Compound; Symmetry; Method; ħω_p [eV]; Root-mean-square Fermi velocity [×10⁵ m/s]; Bulk resistivity × electron mean free path [×10⁻¹⁶ Ω m²]; Plasma frequency along the direction where it is lowest [eV]; Maximum plasma frequency [eV]; ρ0λ along the best axis [×10⁻¹⁶ Ω m²]
Nb3WRe; Cmcm; DFT (r2SCAN); 5.97; 6.45; 9.76; 4.77; 6.63; 8.14